Simulation summary

compound & method & breaking Zr-Br bond distance at the TS [Å] & Al-Br separation at the saddle point for the nascent bond [Å] & transition-state imaginary-mode wavenumber with immobile slab atoms, sign dropped [cm-1] & net atomic Bader charges summed over the adsorbate in the transition state [e] & ZPE difference between transition state and initial state [eV] \\
\hline
Al(N(CH$_{3}$)$_{2}$)3(a) + ZrBr$_{4}$(a) → Al(N(CH$_{3}$)$_{2}$)3Br(a) + ZrBr$_{3}$(a) on Al-terminated D023-ZrAl$_{3}$ (110) & rev-vdW-DF2 & 5.14 & 3.13 & 40 & -1.79 & 0.01 \\